Calculated properties

* SrTcO3 [C2/m], (100) surface, 18.2 Å film: MACE-MPA-0 (machine-learned potential) surface energy per unit area 0.6 J m⁻²
* La3B4 [Immm], (100) surface, 4.8 Å film: r2SCAN surface energy per unit area 1.4 J m⁻²
* La2AgP2O [C2/m], (110) surface, 8.0 Å thin film: HISS+SOC (remark: doubtful: it includes the strain energy of another functional's geometry) surface energy per unit area 1.1 J m⁻²
* Ta2NbMo8 [C2/m], (001) surface, 13.7 Å thin film: HSE06 (remark: doubtful: it includes the strain energy of another functional's geometry) surface energy per unit area 3.6 J m⁻²
* Ba2SrCl6 [Immm], (100) surface, 10.1 Å thin film: MS-PBEl (remark: doubtful: it includes the strain energy of another functional's geometry) surface energy per unit area 0.2 J m⁻²
* AgCu3 [P4/mmm], (110) surface, 7.6 Å thin film: r2SCAN surface energy per unit area 1.4 J m⁻²
* Hf4In2BN [P-3m1], (10-10) surface, 11.5 Å thin film: r2SCAN surface energy per unit area 2.3 J m⁻²
* Sr2SnO4 [Cmce], (110) surface, 7.8 Å thin film: HISS (remark: doubtful: it includes the strain energy of another functional's geometry) surface energy per unit area 1.2 J m⁻²
* Ru3CoNiAl5 [P4mm], (110) surface, 8.3 Å film: HSE06 (remark: doubtful: it includes the strain energy of another functional's geometry) surface energy per unit area 2.4 J m⁻²
* Ti6Al2C [Fm-3m], (111) surface, 18.9 Å thin film: PBEsol surface energy per unit area 2.1 J m⁻²
* Sc4SiPS2 [I-4m2], (100) surface, 7.9 Å film: PBEsol surface energy per unit area 0.8 J m⁻²
* Pb8Te [I4/mmm], (001) surface, 7.5 Å film: PBEsol surface energy per unit area 0.4 J m⁻²
* Cd2SeTe [Pmc21], (110) surface, 11.5 Å film: LDA (remark: doubtful: it includes the strain energy of another functional's geometry) surface energy per unit area 0.3 J m⁻²
* ScRh2Si2 [I4/mmm], (100) surface, 7.9 Å thin film: PBEsol surface energy per unit area 2.2 J m⁻²
* Ti3Ru [Cmcm], (010) surface, 13.3 Å thin film: SevenNet-0 (machine-learned potential) surface energy per unit area 1.7 J m⁻²
* CoPdGe2Si2 [R3m], (11-20) surface, 7.9 Å thin film: SG4 (remark: doubtful: it includes the strain energy of another functional's geometry) surface energy per unit area 1.3 J m⁻²
* IrO3 [R-3c], (11-20) surface, 4.8 Å thin film: MACE-MPA-0 (machine-learned potential) surface energy per unit area 0.6 J m⁻²
* Ag7Cu3 [P4/mmm], (110) surface, 8.1 Å thin film: HSE06 (remark: doubtful: it includes the strain energy of another functional's geometry) surface energy per unit area 0.9 J m⁻²
* Mg2ZrRh [I4/mmm], (100) surface, 10.7 Å film: r2SCAN surface energy per unit area 1.3 J m⁻²
* Ta5Pd [P4/mmm], (110) surface, 4.6 Å thin film: LDA (remark: doubtful: it includes the strain energy of another functional's geometry) surface energy per unit area 2.8 J m⁻²
* LuCuSi [P63/mmc], (11-20) surface, 6.1 Å thin film: N12 (remark: doubtful: it includes the strain energy of another functional's geometry) surface energy per unit area 2.0 J m⁻²
* Mg2Ir3Zn6 [C2/m], (001) surface, 9.5 Å thin film: MS1 (remark: doubtful: it includes the strain energy of another functional's geometry) surface energy per unit area 1.6 J m⁻²
* Cu2InAlSe4 [I-42m], (100) surface, 5.7 Å thin film: vdW-DF2 (remark: doubtful: it includes the strain energy of another functional's geometry) surface energy per unit area 0.4 J m⁻²
* La5CoAu2 [Pbam], (010) surface, 18.6 Å film: HSE06 (remark: doubtful: it includes the strain energy of another functional's geometry) surface energy per unit area 0.8 J m⁻²